Relaxed structures from a DFT study of these cases:
- a Si dangling bond (backed by two Si and one O) with As in place of the Si near the interface of HfSiO4 on Si(001)
- a Si dangling bond (backed by two Si and one O) near the interface of HfSiO4 on Si(001)

They can include metastable forms and reference structures, such as a clean host or a free molecule. Learned potentials proposed many of the starting structures, and made any amorphous part.

A periodic cell (AsH3Hf19O88Si122), relaxed in r2SCAN:
233
Lattice="10.8885 0 0 0 10.8885 0 -1.2979 0.0441 32.6726" pbc="T T T"
O 9.246 1.431 0.139
O 3.593 6.814 0.069
Si 0.285 5.193 0.441
Si 4.814 5.756 0.43
Si 5.632 10.245 0.436
As 2.45 2.697 0.524
Si 8.106 2.506 0.626
Si 7.435 8.647 0.613
Si 10.361 0.362 0.688
Si 2.553 7.925 0.721
Si 9.338 4.188 1.715
Si 6.482 1.239 1.755
Si 6.447 6.868 1.786
Si 3.846 9.533 1.843
Si 3.798 4.124 1.887
Si 9.193 9.573 1.875
Si 1.06 1.462 2.03
Si 1.105 6.718 2.047
Si 5.181 2.683 3.133
Si 7.893 5.492 3.075
Si 2.468 0.011 3.209
Si 10.558 8.168 3.208
Si 7.856 0.026 3.271
Si 10.584 2.866 3.28
Si 5.127 8.154 3.272
Si 2.494 5.423 3.379
Si 6.559 4.09 4.478
Si 1.079 9.531 4.548
Si 3.806 1.386 4.57
Si 9.232 1.426 4.585
Si 9.19 6.82 4.557
Si 6.501 9.535 4.614
Si 1.077 4.106 4.69
Si 3.825 6.823 4.682
Si 10.614 0.033 5.905
Si 7.877 2.77 5.935
Si 5.219 5.429 5.932
Si 5.146 0.026 5.953
Si 2.444 2.711 5.978
Si 10.572 5.495 5.958
Si 2.424 8.2 5.967
Si 7.864 8.17 5.958
Si 1.074 1.355 7.33
Si 6.52 1.396 7.291
Si 3.824 4.096 7.293
Si 9.234 4.115 7.324
Si 1.054 6.844 7.311
Si 6.53 6.8 7.34
Si 3.787 9.56 7.333
Si 9.252 9.555 7.272
Si 7.883 0.019 8.632
Si 2.442 5.47 8.63
Si 2.431 0.015 8.71
Si -0.289 2.74 8.675
Si 5.173 2.749 8.661
Si 7.89 5.458 8.714
Si -0.292 8.207 8.661
Si 5.151 8.178 8.682
Si 3.825 1.4 10.025
Si 9.214 1.371 10.02
Si 1.104 4.115 10.011
Si 3.77 6.817 10.036
Si 9.253 6.852 10.039
Si 6.541 9.55 10.024
Si 6.509 4.093 10.062
Si 1.062 9.528 10.055
Si 5.184 0.036 11.377
Si 7.848 2.701 11.414
Si 2.492 2.782 11.376
Si -0.253 5.489 11.364
Si 5.139 5.472 11.402
Si 2.419 8.166 11.426
Si 7.886 8.191 11.415
Si -0.32 10.896 11.373
Si 1.103 1.381 12.625
Si 9.246 4.117 12.657
Si 3.83 9.558 12.714
Si 6.486 1.355 12.841
Si 3.828 4.122 12.822
Si 1.067 6.805 12.82
Si 6.493 6.833 12.761
Si 9.23 9.559 12.796
Si -0.23 2.758 13.925
Si 2.44 0.043 14
Si 7.853 5.402 14.039
Si 5.167 8.247 14.139
Si 5.151 2.747 14.236
Si 2.467 5.476 14.201
Si -0.323 8.174 14.162
Si 7.847 10.865 14.208
Si 9.316 1.451 15.29
Si 1.053 4.038 15.417
Si 9.086 6.824 15.431
Si 1.15 9.566 15.399
Si 3.666 1.381 15.504
Si 3.855 6.874 15.548
Si 6.602 4.076 15.573
Si 6.52 9.497 15.686
Si -0.131 0.196 16.604
Si -0.5 5.304 16.583
Si 5.622 5.876 16.713
Si 8.357 2.968 16.794
Si 2.734 8.529 16.823
Si 4.895 10.793 16.825
Si 2.01 2.446 16.887
Si 7.32 7.545 16.889
O 9.36 4.204 17.249
O 0.897 1.275 17.37
O 3.846 9.642 17.525
H 9.978 10.337 17.621
O 0.319 6.183 17.674
O 5.352 0.821 18.112
O 8.203 2.043 18.099
H 5.247 5.519 18.103
O 2.066 8.213 18.285
O 2.372 2.983 18.37
O 7.626 7.538 18.503
Hf 0.574 7.169 19.314
O 3.144 0.645 19.62
Si 4.777 1.002 19.609
O -0.32 0.453 19.838
O 9.905 8.566 19.775
Hf 3.188 9.418 19.894
Hf 8.831 1.725 19.957
Hf 1.51 2.1 19.981
O 9.804 5.888 20.01
O -0.123 3.264 20.148
O 4.148 7.734 20.086
O 5.083 2.448 20.234
O 7.503 0.39 20.303
O 4.328 5.047 20.255
O 1.939 6.253 20.323
O 1.263 9.217 20.346
O 8.315 3.64 20.449
Hf 8.233 7.292 20.37
Si -0.237 9.845 20.511
O 5.194 10.539 20.474
Si 9.705 4.391 20.723
Si 3.51 6.372 20.735
Si 4.235 3.62 21.013
O 2.693 3.171 21.094
O 7.591 8.991 21.277
Si 6.614 10.366 21.445
O 7.036 6.227 21.66
O 1.381 0.95 21.887
O 9.329 1.664 22.107
O 3.164 9.762 22.054
O -0.634 9.907 22.073
O 9.949 4.733 22.299
O 3.615 6.577 22.316
O 9.286 7.363 22.352
O 4.894 3.881 22.506
O 5.73 9.249 22.611
Si 2.661 0.297 22.715
O 6.908 0.574 22.656
O 3.83 1.355 22.921
Si 8.016 1.673 23.124
Si 9.653 6.037 23.226
Hf 7.34 8.007 23.202
Hf -0.187 0.398 23.317
Hf 6.544 5.041 23.332
Hf 4.125 8.195 23.329
O 7.334 3.115 23.371
O 5.729 6.969 23.907
O 2.078 7.994 24.028
O 8.241 5.903 24.06
O 1.846 10.902 24.103
Hf 4.566 2.681 24.206
O 0.037 6.188 24.187
O 8.901 1 24.354
O 7.838 9.146 24.666
Si 1.336 6.821 24.889
O 5.669 1.301 25.023
O -0.237 10.025 24.959
O 5.615 4.383 25.17
O 2.43 5.663 25.221
O 3.974 9.22 25.166
O 3.002 3.113 25.334
Hf 1.743 9.436 25.727
Hf 8.861 10.327 25.801
Si 2.518 4.387 26.215
O 0.957 7.685 26.206
Si 5.907 1.097 26.587
Si 4.531 9.269 26.692
O 7.446 0.686 26.924
O 1.063 4.272 26.947
O -1.051 1.18 26.956
O 5.659 8.165 27.061
O 5.061 10.73 27.098
Hf 5.708 4.423 27.215
O 1.219 10.648 27.212
O 5.615 2.495 27.307
O 3.583 4.611 27.45
O 8.985 9.176 27.407
O 3.162 9.094 27.524
O 7.626 4.714 27.736
Si 0.216 0.782 27.824
O 1.128 2.019 28.421
O 5.192 6.143 28.64
Si 5.809 7.649 28.618
Hf 8.412 1.099 28.683
Hf 0.596 4.097 28.796
O 9.565 3.207 28.892
Si 8.48 8.893 28.907
Si 8.644 4.6 28.989
O 7.393 7.677 28.994
O 3.521 0.848 29.081
O -0.926 5.612 29.065
O -0.582 0.294 29.185
O 5.248 3.81 29.544
O 7.844 10.268 29.469
Si 2.302 1.704 29.612
O 1.62 5.727 29.64
O 4.918 8.565 29.586
Hf 3.677 5.049 29.696
Hf 3.359 9.775 29.658
O 7.17 2.075 29.783
O -1.082 8.51 29.824
O 2.409 3.321 29.907
O 1.623 8.792 29.926
O 7.718 4.554 30.331
Si 6.545 3.401 30.428
Hf 0.173 7.018 30.403
O 1.562 0.703 30.657
Hf 0.206 10.111 30.749
O 3.977 5.381 31.588
O 3.853 10.258 31.558
O -0.952 6.108 31.73
H 6.562 8.288 31.917
O 6.109 3.191 31.962
O -1.045 10.791 32.048
O 0.409 8.429 32.059
O -0.084 3.962 32.644

A periodic cell (AsH3Hf19O88Si122), relaxed in HSE06:
233
Lattice="10.8885 0 0 0 10.8885 0 -1.2979 0.0441 32.6726" pbc="T T T"
O 1.203 3.91 0.023
O 3.596 6.812 0.104
O 9.252 1.425 0.169
Si 4.811 5.751 0.45
Si 0.281 5.192 0.467
Si 5.628 10.242 0.459
Si 8.112 2.5 0.641
As 2.441 2.7 0.555
Si 7.428 8.649 0.646
Si 10.363 0.356 0.717
Si 2.551 7.922 0.738
Si 9.335 4.185 1.735
Si 6.483 1.237 1.769
Si 6.443 6.864 1.806
Si 3.795 4.123 1.909
Si 3.844 9.528 1.863
Si 9.189 9.574 1.902
Si 1.06 1.461 2.057
Si 1.102 6.719 2.066
Si 5.182 2.68 3.146
Si 7.891 5.49 3.09
Si 2.47 0.007 3.227
Si 10.555 8.167 3.226
Si 7.851 0.028 3.289
Si 10.58 2.866 3.299
Si 5.124 8.149 3.287
Si 2.492 5.424 3.396
Si 6.558 4.088 4.489
Si 3.808 1.384 4.582
Si 9.229 1.425 4.599
Si 9.189 6.817 4.571
Si 1.078 9.528 4.561
Si 6.498 9.532 4.625
Si 1.076 4.105 4.703
Si 3.823 6.822 4.696
Si 10.614 0.032 5.913
Si 7.875 2.77 5.945
Si 5.219 5.426 5.939
Si 5.145 0.023 5.962
Si 2.444 2.708 5.985
Si 10.571 5.494 5.968
Si 2.422 8.199 5.977
Si 7.862 8.168 5.966
Si 1.073 1.353 7.333
Si 6.519 1.394 7.296
Si 3.823 4.094 7.296
Si 9.233 4.114 7.33
Si 1.053 6.843 7.317
Si 6.529 6.798 7.344
Si 3.786 9.558 7.338
Si 9.251 9.553 7.276
Si 7.883 0.017 8.631
Si 2.443 5.468 8.629
Si 2.43 0.014 8.711
Si -0.289 2.738 8.675
Si 5.172 2.748 8.662
Si 7.889 5.457 8.716
Si -0.293 8.207 8.662
Si 5.15 8.176 8.682
Si 3.823 1.399 10.021
Si 9.214 1.37 10.016
Si 1.105 4.111 10.006
Si 3.769 6.815 10.033
Si 9.253 6.851 10.036
Si 6.541 9.547 10.019
Si 6.508 4.091 10.059
Si 1.062 9.527 10.053
Si 5.184 0.035 11.366
Si 7.848 2.698 11.407
Si 2.493 2.781 11.37
Si -0.252 5.486 11.352
Si 5.139 5.471 11.394
Si 2.42 8.165 11.419
Si 7.886 8.19 11.407
Si -0.32 10.895 11.367
Si 1.103 1.381 12.615
Si 9.247 4.116 12.643
Si 6.494 6.831 12.749
Si 3.833 9.557 12.701
Si 6.485 1.352 12.83
Si 3.829 4.121 12.812
Si 1.068 6.799 12.806
Si 9.228 9.557 12.785
Si -0.232 2.758 13.91
Si 2.445 0.043 13.983
Si 7.854 5.401 14.022
Si -0.323 8.169 14.14
Si 5.17 8.247 14.123
Si 5.154 2.746 14.221
Si 2.47 5.475 14.187
Si 7.841 10.859 14.193
Si 9.309 1.448 15.268
Si 1.055 4.038 15.398
Si 9.085 6.823 15.41
Si 1.154 9.559 15.368
Si 3.67 1.383 15.487
Si 3.86 6.877 15.527
Si 6.608 4.075 15.553
Si 6.518 9.491 15.672
Si -0.132 0.187 16.561
Si -0.499 5.305 16.559
Si 5.629 5.878 16.686
Si 8.36 2.965 16.776
Si 2.737 8.532 16.802
Si 4.893 10.792 16.811
Si 2.004 2.437 16.861
Si 7.326 7.543 16.874
O 9.362 4.202 17.212
O 0.9 1.26 17.31
O 3.841 9.647 17.504
H 9.99 10.332 17.589
O 0.306 6.182 17.658
O 5.348 0.813 18.103
O 8.214 2.055 18.09
H 5.244 5.515 18.071
O 2.348 2.965 18.349
O 2.07 8.212 18.26
O 7.639 7.535 18.484
Hf 0.585 7.168 19.291
O 3.154 0.651 19.619
Si 4.785 1.004 19.601
O -0.322 0.453 19.824
O 9.918 8.563 19.764
Hf 3.196 9.424 19.883
Hf 8.834 1.729 19.95
Hf 1.524 2.112 19.987
O 9.815 5.89 20.006
O 4.151 7.74 20.061
O 5.087 2.454 20.219
O -0.115 3.264 20.153
O 7.5 0.402 20.303
O 4.343 5.058 20.253
O 1.953 6.26 20.3
O 1.271 9.223 20.319
O 8.33 3.645 20.445
Hf 8.243 7.296 20.356
Si -0.228 9.847 20.494
O 5.199 10.546 20.47
Si 9.717 4.395 20.721
Si 3.519 6.384 20.719
Si 4.251 3.629 21.005
O 2.711 3.185 21.085
O 7.592 8.993 21.263
Si 6.62 10.37 21.439
O 7.056 6.235 21.659
O 1.386 0.957 21.882
O 3.168 9.77 22.048
O 9.329 1.658 22.103
O -0.615 9.908 22.054
O 9.959 4.742 22.293
O 3.62 6.606 22.295
O 9.291 7.367 22.34
O 4.908 3.881 22.498
O 5.738 9.251 22.605
Si 2.661 0.301 22.71
O 6.918 0.569 22.655
O 3.819 1.362 22.931
Si 8.021 1.67 23.121
Si 9.66 6.045 23.215
Hf 7.348 8.009 23.189
Hf -0.187 0.395 23.307
Hf 6.56 5.042 23.327
Hf 4.134 8.203 23.333
O 7.344 3.111 23.366
O 5.738 6.969 23.889
O 8.252 5.909 24.05
O 2.093 7.99 24.038
O 1.839 10.898 24.089
Hf 4.562 2.691 24.205
O 0.044 6.197 24.172
O 8.909 0.998 24.349
O 7.857 9.133 24.661
Si 1.335 6.824 24.89
O 5.661 1.317 25.028
O -0.239 10.034 24.952
O 5.625 4.385 25.164
O 2.42 5.666 25.235
O 3.966 9.223 25.178
O 3.006 3.127 25.336
Hf 1.736 9.442 25.723
Hf 8.858 10.323 25.8
Si 2.519 4.39 26.225
O 0.946 7.693 26.196
Si 5.905 1.104 26.587
Si 4.515 9.283 26.705
O 7.438 0.677 26.922
O -1.064 1.176 26.971
O 1.071 4.263 26.959
O 5.636 8.176 27.076
O 5.049 10.744 27.095
Hf 5.71 4.429 27.215
O 1.205 10.661 27.197
O 5.631 2.503 27.309
O 8.98 9.183 27.416
O 3.589 4.612 27.454
O 3.149 9.115 27.534
O 7.624 4.72 27.743
Si 0.206 0.779 27.833
O 1.115 2.014 28.437
O 5.185 6.144 28.645
Si 5.792 7.653 28.627
Hf 8.406 1.096 28.684
Hf 0.59 4.093 28.802
O 9.559 3.206 28.891
Si 8.473 8.895 28.912
Si 8.639 4.594 28.993
O 7.376 7.69 28.996
O 3.506 0.844 29.106
O -0.93 5.601 29.078
O -0.588 0.289 29.192
O 7.844 10.268 29.477
Si 2.286 1.698 29.627
O 5.25 3.815 29.561
O 4.899 8.557 29.598
Hf 3.674 5.04 29.712
O 1.61 5.718 29.654
Hf 3.35 9.776 29.685
O 7.171 2.076 29.785
O -1.093 8.503 29.834
O 2.398 3.315 29.91
O 1.61 8.8 29.94
O 7.719 4.549 30.334
Si 6.549 3.397 30.436
Hf 0.161 7.01 30.417
O 1.547 0.698 30.669
Hf 0.19 10.106 30.763
O 3.96 5.375 31.605
O 3.849 10.255 31.584
O -0.943 6.097 31.752
O 6.126 3.184 31.972
H 6.559 8.292 31.952
O 0.414 8.418 32.068
O -1.041 10.776 32.084
